We ran optPBE-vdW on MgCdSTe (P3m1, trigonal) (+1% uniaxial strain along [0001]) and found that its atomic volume is 30.1 Å³ per atom.
When Sn3Zn2SeSTe3 (Cm, monoclinic) is calculated with PET-MAD-S 1.6 (machine-learned potential), the atomic volume is 30.9 Å³ per atom.